gas-phase dissociative ionization e⁻ + Ta(NtBu)(NMe2) → Ta(NtBu) + NMe2⁺ (rearranged) + 2 e⁻ | r²SCAN-D4//ωB97X-D3(BJ) (remark: not checked against measurements) | thermochemical reaction threshold ΔE(0 K) 9.74 eV
gas-phase dissociative ionization e⁻ + ZrF2(NMe2)2 → ZrF2(NMe2) + NMe2⁺ (rearranged) + 2 e⁻ | r²SCAN-D4//ωB97X-D3(BJ) (remark: not checked against measurements) | thermochemical reaction threshold ΔE(0 K) 9.51 eV
gas-phase dissociative electron attachment e⁻ + InCl2(iPr-amd) → InCl(iPr-amd)⁻ + Cl, iPr-amd: N,N'-diisopropylacetamidinato | PBE0-D3(BJ)//ωB97X-D3(BJ) (remark: not checked against measurements) | thermochemical reaction threshold ΔE(0 K) 1.92 eV
gas-phase dissociative ionization e⁻ + TiCp(NMe2)3 → TiCp(NMe2)2 + NMe2⁺ (rearranged) + 2 e⁻ | r²SCAN-D4//ωB97X-D3(BJ) (remark: not checked against measurements) | thermochemical reaction threshold ΔE(0 K) 8.75 eV
gas-phase ion-pair formation e⁻ + Te(tBu)Cl → TeCl⁻ + tBu⁺ + e⁻ | B2GP-PLYP-D3(BJ)//ωB97X-D3(BJ) (remark: not checked against measurements) | thermochemical reaction threshold ΔE(0 K) 6.54 eV
gas-phase dissociative ionization e⁻ + Mg(SMe)2 → Mg(SMe) + SMe⁺ (rearranged) + 2 e⁻ | r²SCAN-D4//ωB97X-D3(BJ) (remark: not checked against measurements) | thermochemical reaction threshold ΔE(0 K) 11.02 eV
gas-phase dissociative ionization e⁻ + GeCl3(NMe2) → GeCl2(NMe2)⁺ + Cl + 2 e⁻ | CCSD(T)//ωB97X-D3(BJ) (remark: not checked against measurements) | thermochemical reaction threshold ΔE(0 K) 11.11 eV
the gas-phase dissociative electron attachment e⁻ + PtHMe(cod) → PtMe(cod) + H⁻, cod: 1,5-cyclooctadiene | PBE0-D3(BJ)//ωB97X-D3(BJ) (remark: not checked against measurements) | thermochemical reaction threshold ΔE(0 K) 2.81 eV
the gas-phase ion-pair formation e⁻ + TaCl4(NHMe) → TaCl3(NHMe)⁺ + Cl⁻ + e⁻ | CCSD(T)//ωB97X-D3(BJ) (remark: not checked against measurements) | thermochemical reaction threshold ΔE(0 K) 6.88 eV
gas-phase dissociative electron attachment e⁻ + ZrH(iPr)3 → ZrH(iPr)2⁻ (rearranged) + iPr | ωB97M-V//ωB97X-D3(BJ) (remark: not checked against measurements; a ground state's spin is unsure) | thermochemical reaction threshold ΔE(0 K) 2.46 eV
gas-phase dissociative ionization e⁻ + Nb(iPr)F4 → NbF4 + iPr⁺ + 2 e⁻ | PBE0-D3(BJ)//ωB97X-D3(BJ) (remark: not checked against measurements) | thermochemical reaction threshold ΔE(0 K) 9.39 eV
non-attaching electron-impact ion-pair formation WF6(thf) → WF6⁻ + THF⁺ in the gas phase, thf: tetrahydrofuran | B2GP-PLYP-D3(BJ)//ωB97X-D3(BJ) (remark: not checked against measurements) | thermochemical reaction threshold ΔE(0 K) 6.56 eV